With GGA-PBEsol, we obtain for Ga1 Pd1 Sc1 (space group P-6m2) a lowest optical phonon at the zone centre (negative if imaginary) of 100.7 cm⁻¹.

With SevenNet-0+D3(BJ) (machine-learned potential), we obtain for Sr2HfPbO6 (space group P21/c) a lowest optical phonon at the zone centre (negative if imaginary) of 72.81 cm⁻¹.

Calculations on Hf5Co4Zn (space group P4/mmm) with r2SCAN meta-GGA (remark: doubtful) yield a lowest optical phonon at the zone centre (negative if imaginary) of 49.32 cm⁻¹.

With MACE-MPA-0 (machine-learned potential), we obtain for Co4 Cu1 Ni1 (space group P3m1) a lowest optical phonon at the zone centre (negative if imaginary) of 68.12 cm⁻¹.

With PET-OMAD-S (machine-learned potential), we obtain for Mg2Au2Ag3 (space group C2/m) a lowest optical phonon at the zone centre (negative if imaginary) of 66.82 cm⁻¹.

Calculations on Al1 As3 Ga3 Sb1 (space group R3m) with SevenNet-0 (machine-learned potential) yield a lowest optical phonon at the zone centre (negative if imaginary) of 40.69 cm⁻¹.

Calculations on C1 Si1 Zr2 (space group Pmn21) with GGA-PBEsol yield a lowest optical phonon at the zone centre (negative if imaginary) of 96.96 cm⁻¹.

Calculations on HfZr2Ag (space group P4/mmm) with SevenNet-0 (machine-learned potential) (remark: doubtful: it relaxed to a cell whose proportions differ from the given one's by over 8%) yield a lowest optical phonon at the zone centre (negative if imaginary) of 75.25 cm⁻¹.

Calculations on Ca3Pd2In3Ge (space group P-62m) with GGA-PBEsol yield a lowest optical phonon at the zone centre (negative if imaginary) of 74.11 cm⁻¹.

With PET-OMAD-S (machine-learned potential), we obtain for TaNbIn (space group I4mm) a lowest optical phonon at the zone centre (negative if imaginary) of 138.7 cm⁻¹.

With MACE-MPA-0 (machine-learned potential), we obtain for Co6 Nb1 Ta6 (space group R-3m) a lowest optical phonon at the zone centre (negative if imaginary) of 53.98 cm⁻¹.

Calculations on Ga4 Pd1 Rh2 Y1 (space group R-3m) with PET-MAD-S 1.6 (machine-learned potential) yield a lowest optical phonon at the zone centre (negative if imaginary) of 89.07 cm⁻¹.

Calculations on Ti2IrO5 (space group C2/m) with MACE-MPA-0 (machine-learned potential) yield a lowest optical phonon at the zone centre (negative if imaginary) of 56.66 cm⁻¹.

Calculations on Bi1 Br1 Sr4 Te2 (space group I4/mmm) with MACE-MPA-0+D3(BJ) (machine-learned potential) yield a lowest optical phonon at the zone centre (negative if imaginary) of 54.29 cm⁻¹.

Calculations on PdCu4Zn5 (space group P4/mmm) with GGA-PBEsol yield a lowest optical phonon at the zone centre (negative if imaginary) of 68.67 cm⁻¹.

With PET-OMat-S (machine-learned potential), we obtain for Cr2 La1 P2 (space group I4/mmm) a lowest optical phonon at the zone centre (negative if imaginary) of 114.4 cm⁻¹.